First-principles data

At the PBE0-D3(BJ)/SMD//B3LYP-D4 level, HF2⁻-induced Si–Si cleavage of Si(SiH3)F2-SiH3 in water (cluster model for Si) (without additional explicit water molecules, etchant 1 mol L⁻¹, associative route) (remark: this method missed its lab check; the change with temperature is unreliable; with so few waters the barrier may be far off) shows a log10 of the Eyring rate per bond in s⁻¹ (80 °C, 1 mol/L of etchant) of 4.2.
According to HSE06, boron on the aluminum site next to germanium on the aluminum site in wurtzite aluminum nitride (charge 0, spin 1/2, about C1 symmetry, nucleus: Ge with 4 N at 1.95 to 2.08 Å, part of the defect and with the most spin) (remark: this charge is never the stable one) has a quadrupole coupling eQVzz/h of ⁷³Ge of 26.9 MHz, a field-gradient asymmetry η of 0.10, a net spin on the atom (in its Voronoi cell) of 0.292 electrons, a net s spin on the atom (in its PAW sphere) of 0.152 electrons, a net p spin on the atom (in its PAW sphere) of 0.049 electrons and a net d spin on the atom (in its PAW sphere) of 0.011 electrons.
At the B2GP-PLYP-D3(BJ)//ωB97X-D3(BJ) level, the gas-phase dissociative electron attachment e⁻ + SiMe3(hfac) → SiMe3 + hfac⁻ (hfac: hexafluoroacetylacetonato) (remark: not checked against measurements) shows a thermochemical threshold energy at 0 K of 0.58 eV.
At the RPBE//r2SCAN+rVV10 level, the etch step (*Si)GeF3 + HF(g) → *SiH + GeF4(g) (HF breaking the last Ge-Si back bond; once the site has reacted with 2 F2) on Si0.5Ge0.5(100)-(2×1):F (one F per dimer atom) (at the Ge that starts bonded to F at 1.70, F at 1.76, F at 1.76, F at 2.27 and Si at 2.37 Å, whose 2.37 Å bond breaks, 1.22 nm² cell) (remark: r2SCAN+rVV10 missed its lab check on barriers; may include the relief of strain in an etched pit; one random arrangement of the alloy; other bonds change too) shows a reverse barrier (from the adsorbed products) of 2.50 eV.
At the r2SCAN level, a Zn atom (bonded to 5 O; 3.76 Å from the defect) at an O vacancy holding one H (charge -1; as H on metal; the missing O was bonded to 1 Ga and 3 Zn; nearest metals Zn at 1.8 Å, Zn at 1.9 Å, Ga at 2.3 Å, Zn at 2.4 Å and Zn at 3.3 Å) in amorphous Ga-Zn oxide (Ga:Zn = 1:2) (remark: not checked against measurements; a learned potential made the glass; metals trap two of the electrons, and in HSE06 such forms are almost never as stable as charge +1; includes a lasting rearrangement of the glass; without the cell's charged background, about 0.2 eV higher per unit of positive charge; with the core hole its sign may differ) shows an initial-state Zn 1s binding-energy shift (relative to its element's mean in the defect-free film) of -0.32 eV and an initial-state Zn 1s binding-energy shift (relative to the same atom without the defect) of 0.15 eV.
At the binary-encounter-Bethe (BEB) theory on G0W0 levels//ωB97X-D3(BJ) level, gaseous LaF (name: lanthanum monofluoride) (remark: not checked against measurements; spin-contaminated) shows an electron-impact ionization rate coefficient (Maxwellian electrons, kT = 2 eV) of 4.3e-15 m³/s, an electron-impact ionization rate coefficient (Maxwellian electrons, kT = 3 eV) of 1.5e-14 m³/s, an electron-impact ionization rate coefficient (Maxwellian electrons, kT = 5 eV) of 4.3e-14 m³/s and an electron-impact ionization rate coefficient (Maxwellian electrons, kT = 10 eV) of 1.2e-13 m³/s.
At the optB86b-vdW on r2SCAN geometries level, cobalt on the molybdenum site in AlMo3 in Pm-3n shows a magnetic moment of Co of 0 μB.
At the ωB97M-V//r2SCAN+rVV10 level, the reaction Ge-H* + Hf(NEtMe)4 → Ge-NEtMe* + HfH(NEtMe)3 (ligand's swap with surface hydrogen) on dimerized Ge(100)-(2×1), θ(H) = 1 ML, one H on every dimer atom (surface cell area 1.28 nm²) (remark: not checked against measurements) shows an adsorption energy before reaction (negative if bound) of -1.02 eV, a reaction energy (from the separated reactants to the separated products) of 0.72 eV, a reaction energy (from the separated reactants to the adsorbed products, before desorption) of -0.47 eV and a desorption energy of the gaseous product of 1.18 eV.
According to r2SCAN, Sb on La's site in hexagonal La2O3 in P-3m1 (net spin 0 μB at charge 0 and 1 μB at charge -1) (remark: one charge is never the lowest (negative U); this method missed its lab check) has a transition level above valence band (0/-1) of 3.89 eV and a transition level below conduction band (0/-1) of 0.34 eV.
According to r2SCAN, P diffusion along the coincidence interface of Cu(111) with N-terminated TiN(111) (matched at 4:3 surface cells, rotated by 30°, TiN strained by -2.4% and -2.4%) (remark: this method missed its lab check; an idealized interface) has a migration barrier of the pair of substitutional P and a vacancy on Cu sites (along [-101]) of 1.47 eV, a migration barrier of the pair of substitutional P and a vacancy on Cu sites (along [1-21]) of 1.47 eV, a migration barrier of the P interstitial or interstitialcy (along [-101]) of 0.59 eV and a migration barrier of the P interstitial or interstitialcy (along [1-21]) of 0.59 eV.
According to HISS, an O vacancy with added 2 H near the interface of amorphous Al2O3 on ZnO(11-20) (0.5 Å into the amorphous Al2O3 from interface 1) (remark: one site in one model; one charge is only metastable; the same calculation in HSE06 missed its lab check) has a transition level above valence band of ZnO (+2/+1) of 6.25 eV and a transition level above valence band of ZnO (+2/0) of 3.87 eV.
According to RPBE on rescaled rev-vdW-DF2 geometries, the hexagonal MoSi2(10-11) surface (Si-terminated) containing one H-on-Mo point defect at a depth of 4.6 Å (H at the side of the vacancy, vacancy formation included) (remark: the same calculation in rev-vdW-DF2 missed its lab check on pure metals) has a substitution energy (H taken from gaseous ½ H2, Mo returned to solid Mo) of 3.54 eV.
At the binary-encounter-Bethe (BEB) theory on G0W0 levels//ωB97X-D3(BJ) level, gaseous GaCl2(OH) (name: dichloro(hydroxo)gallium) (remark: not checked against measurements) shows an electron-impact ionization rate coefficient (Maxwellian electrons, kT = 2 eV) of 1.4e-16 m³/s, an electron-impact ionization rate coefficient (Maxwellian electrons, kT = 3 eV) of 1.6e-15 m³/s, an electron-impact ionization rate coefficient (Maxwellian electrons, kT = 5 eV) of 1.2e-14 m³/s and an electron-impact ionization rate coefficient (Maxwellian electrons, kT = 10 eV) of 7e-14 m³/s.
At the r2SCAN on HSE06 geometries level, Ti on Hf's site next to Zr on Hf's site in monoclinic HfO2 in P21/c (charge +1, spin 1/2, about C1 symmetry, nucleus: O with 3 Hf at 2.03 to 2.19 Å, 2.76 Å from the atom with the most spin) (remark: in a test radical the isotropic part was over 25% off the all-electron value) shows an isotropic ¹⁷O hyperfine coupling a of -9.86 MHz and an axial ¹⁷O hyperfine coupling b (A∥ = a + 2b) of -9.27 MHz.
According to r2SCAN+rVV10, the band of the symmetric Mo-C stretch of CH bonded to two C and three Mo (mixed with the Mo-C stretch of C bonded to three C and Mo; one mode per cell) at the reacting site after the step Pt(MeCp)Me3 → Pt(MeCp)Me2* + Me* on bare Mo(110) (1.1 nm² cell) (remark: other bonds also changed, which the equation doesn't show; the product may have lower forms) has a mean length of the stretching bonds of 2.404 Å, a Cartesian force constant between the bond's two atoms (along the bond) of 2.4 eV/Å² and a share of the named motion in the band of 29 %.
According to HSE06 on r2SCAN geometries, GaAlAs2 (space group P-4m2) with 12.5% of the Ga atoms replaced by Cd (1.4×10²¹ cm⁻³) (non-SOC calculation, ordered alloy host at its undoped r2SCAN lattice constants, periodic neutral impurity array) (remark: not checked against measurements) has a shift on doping of the lowest level into which the valence band edge splits of -0.697 eV, a spectral weight of the lowest level into which the valence band edge splits of 8 %, a shift on doping of the second-lowest level into which the valence band edge splits of 0.177 eV and a spectral weight of the second-lowest level into which the valence band edge splits of 91 %.
At the rev-vdW-DF2 level, N2H4 adsorbed on a Ru(0001) slab already carrying 1.9 chd per nm² (1.59 nm² cell, chd: 1,3-cyclohexadiene) (remark: this method missed its lab check on clean surfaces) shows an adsorption energy (negative if bound) of -1.25 eV.
According to PBEsol, substitutional Ag on the Ta site at the 1/2⟨111⟩ edge dislocation in tantalum in Im-3m (dislocation with b = 1/2⟨111⟩ lying along ⟨112⟩ in the (110) slip plane, defect–image distance 8.0 Å along the line) (remark: the same calculation in r2SCAN missed its lab check) has a binding energy to the dislocation (positive if they attract) of 0.17 eV.
According to r2SCAN+rVV10, the ligand transfer F* + Zn(acac)2 → acac* + ZnF(acac), which hands acac to the added Al atom (originally bonded to 5 F) on defective α-AlF3(01-12) surface with one AlF3 added as an ad-unit (surface unit cell of 1.92 nm²) (remark: the product has a lower form) has a length of the new O-Al bond in the product of 1.79 Å.
According to r2SCAN, an In atom (bonded to 5 O; to 7 O without the defect; 2.84 Å from the defect) at interstitial H (charge -1; as H on metal; nearest metals In at 1.9 Å, In at 2.1 Å, Ga at 2.3 Å, Ga at 2.6 Å and In at 2.8 Å) in a-InGaZnO (In:Ga:Zn = 10:1:1) (remark: not checked against measurements; a learned potential made the glass; usually not the lowest form at this charge; without the cell's charged background, about 0.2 eV higher per unit of positive charge; with the core hole its sign may differ) has an initial-state In 1s binding-energy shift (relative to its element's mean in the defect-free film) of 0.38 eV and an initial-state In 1s binding-energy shift (relative to the same atom without the defect) of 0.29 eV.
At the HSE06 on r2SCAN geometries level, an Ag atom inserted into amorphous Al2O3 (q = +1, E_F = E_g/2 above the VBM, average of the lowest-energy sites of all cells) (remark: not checked against measurements; a learned potential made the glass; the glass settled further in some cells) shows a solution energy (against a free Ag atom) of -0.93 eV.
At the r2SCAN+rVV10 level, anatase TiO2 with boron replacing 3 of the titanium atoms and 1 boron interstitial in every 12 formula units (stress-free P1 structure, lowest-energy arrangement identified, parent anatase axes, a ≤ b) (remark: this method missed its lab check) shows a soft-mode frequency along a of 436 cm-1, a soft-mode frequency along b of 112 cm-1, a soft-mode frequency along c of 442 cm-1, a soft-mode share of the ionic permittivity along a of 0.13, a soft-mode share of the ionic permittivity along b of 0.06 and a soft-mode share of the ionic permittivity along c of 0.10.
At the r2SCAN level, dual cation-doped m-ZrO2 (P21/c) with Y on 3.12% and Gd on 3.12% of cation sites and charge-compensating vacancies on 1.56% of O sites (σ = 0, single SQS configuration, Zr30YGdO63) (remark: not checked against measurements) shows a shortest edge of the pseudocubic cell of 5.190 Å, a middle edge of the pseudocubic cell of 5.231 Å and a longest edge of the pseudocubic cell of 5.356 Å.
According to DD-r2SCAN, Pd on Ga's site in zinc-blende GaP in F-43m (net spin 2 μB at charge +1 and 3 μB at charge 0) (remark: the spin is unsure; such values missed their lab check) has a relaxation energy (charge +1, from the geometry of charge 0) of 0.09 eV, a Huang Rhys factor (charge +1, from the geometry of charge 0) of 4.1, an effective phonon energy (charge +1, along the +1/0 configuration coordinate) of 17 meV, a relaxation energy (charge 0, from the geometry of charge +1) of 0.10 eV, a Huang Rhys factor (charge 0, from the geometry of charge +1) of 4.6 and an effective phonon energy (charge 0, along the +1/0 configuration coordinate) of 19 meV.
According to PBEsol on HSE06 geometries, lanthanum on the zirconium site next to silicon on the hafnium site in HZO in Pc (polar orthorhombic phase, Hf and Zr in alternate (001) planes, charge 0, spin 1/2, about C1 symmetry, nucleus: Hf with 7 O at 2.09 to 2.32 Å, 3.44 Å from the atom with the most spin) (remark: a lower, rearranged state exists; the isotropic part lacks core polarization) has an isotropic ¹⁷⁷Hf hyperfine coupling a of -11.2 MHz and an axial ¹⁷⁷Hf hyperfine coupling b (A∥ = a + 2b) of 0.33 MHz.
According to r2SCAN-D4//ωB97X-D3(BJ), the gas-phase dissociative ionization e⁻ + Rh(iPr-amd)(C2H4) → Rh(C2H4)⁺ + iPr-amd + 2 e⁻ (iPr-amd: N,N'-diisopropylacetamidinato) (remark: not checked against measurements) has a thermochemical threshold energy at 0 K of 10.41 eV.
According to ωB97M-V/SMD//B3LYP-D4, aqueous Si–Ge hydrolysis (cluster: Si(OH)3-GeH3, model for: SiGe, reagent: H2O, assisting species: H3PO4) (explicit solvation by 3 further H2O, 1 mol dm⁻³ etchant, by an associative mechanism) (remark: this method missed its lab check) has an electronic energy of the reactant complex relative to the separated reactants of -45.4 kJ/mol, an electronic energy of the first transition state relative to the separated reactants (Si-O forms) of -8.9 kJ/mol, an electronic energy of the first intermediate relative to the separated reactants (adduct) of -9.8 kJ/mol, an electronic energy of the second transition state relative to the separated reactants (Si-Ge breaks and H transfer) of 26.7 kJ/mol, an electronic energy of the second intermediate relative to the separated reactants (with the bond broken and a new group on the center) of 5.0 kJ/mol and an electronic energy of the third transition state relative to the separated reactants (2 H transfers) of 18.2 kJ/mol.
At the PBEsol on r2SCAN geometries level, scandium on the tantalum site in AlCTa2 in P63/mmc (remark: not checked against measurements) shows a solution energy (against bulk Sc and bulk Ta) of -0.41 eV.
At the PBEsol level, Ruddlesden-Popper Sr5Ti4O13 with 2 Ba for Sr in 2 formula units (lowest arrangement found, stress-free, space group Cc, the ideal Ruddlesden-Popper cell's axes a ≤ b) (remark: the same calculation in PBEsol on the r2SCAN+rVV10 structure missed its lab check) shows an optical permittivity along a of 5.87, an optical permittivity along b of 5.87 and an optical permittivity along c of 5.70.
According to r2SCAN, an O vacancy with one H 3.4 Å away (charge 0; as H on metal; the missing O was bonded to 2 In and 1 Ga; the metals nearest to the vacant site are In at 2.0 Å, In at 2.1 Å, In at 3.4 Å, In at 3.5 Å and In at 3.7 Å) in amorphous In-Ga oxide (In:Ga = 3:1) (remark: not checked against measurements; a learned potential made the glass; this form is never the stable one in HSE06) has a standard deviation of the whole ESR pattern from In, Ga and H hyperfine splittings of 299.2 mT, a standard deviation of the whole ESR pattern from In, Ga and H hyperfine splittings (without the nucleus that adds most) of 148.7 mT and a participation ratio of the spin (as a share of a cell of about 180 atoms) of 0.040.
According to r2SCAN+rVV10, a shorted MIM capacitor with a wurtzite Al0.67Sc0.33N(0001) dielectric and Pt(111) electrodes (8 cation planes thick, ordered alloy with zigzag chains of the rarer cation, fcc Pt strained to fit the film, abrupt single-domain model, polarized from bottom to top, with one N vacancy in the layer of cation plane 3 from the bottom, one per 55 Å², neutral cell, planes counted from the interface that the polarization points away from) (remark: not checked against measurements) has a defect-induced band shift relative to the Fermi level in cation plane 1 of -0.25 eV, a defect-induced band shift relative to the Fermi level in cation plane 2 of -0.46 eV, a defect-induced band shift relative to the Fermi level in cation plane 3 of -0.76 eV, a defect-induced band shift relative to the Fermi level in cation plane 4 of -0.48 eV, a defect-induced band shift relative to the Fermi level in cation plane 5 of -0.37 eV and a defect-induced band shift relative to the Fermi level in cation plane 6 of -0.27 eV.
According to r2SCAN, lithium fluoride in Fm-3m (tensile loading in the [100] direction, uniaxial stress state) (remark: past the first instability in r2SCAN) has a transverse strain (perpendicular to the load and to [010], at 10% tensile strain) of -2.0 %, a transverse strain (perpendicular to the load and to [010], at 12.5% tensile strain) of -2.4 %, a transverse strain (perpendicular to the load and to [010], at 15% tensile strain) of -2.7 %, a transverse strain (perpendicular to the load and to [010], at 17.5% tensile strain) of -3.0 %, a transverse strain (perpendicular to the load and to [010], at 20% tensile strain) of -3.2 % and a transverse strain (perpendicular to the load and to [010], at 22.5% tensile strain) of -3.4 %.